DFT results

With DFT (r2SCAN), we obtain for the (103̄) facet of nickel oxide (Ni₉O₁₀) [#2] an E_surf of 1.01 J/m². Calculations on calcium cobalt silicide (CaCo₂Si₃) [#139] with DFT (r2SCAN) (remark: the magnetic order is undecided) yield a net spin moment of 0.03 Bohr magnetons per atom. With DD-RSH-CAM with spin-orbit coupling, we obtain for RbHf₂(AsO₄)₃ [#167] a calculated bandgap of 8.87 eV. With HSE06, as a correction to r²SCAN+rVV10, we obtain for the (0001) facet of ilmenite MgSnO₃ an E_vac − E_VBM (HSE06) of 6.92 eV and a HSE06 electron affinity of the most stable surface of 2.36 eV.